Calculated properties

Pb2 Rb2 Se3 (R3); r2SCAN+rVV10; formation energy per atom: -0.95 eV/atom
B16 Hf6 Ti7 (Immm); DFT-r2SCAN; computed bandgap energy: 0.00 eV